Calculated properties

| Formula | Space group | experiment | Theory | Elastic constant C33 [GPa] | Elastic constant C44 [GPa] | Elastic constant C66 [GPa] |
|---|---|---|---|---|---|---|
| alpha-calcium | - | C44 = 16 GPa | vdW-DF-cx | 22.3 | 13.2 | 13.2 |
| zinc-blende BP | F-43m | C44 = 160 GPa (zincblende, 298 K, Brillouin scattering) | DFT-HSE06 | 366 | 200 | 200 |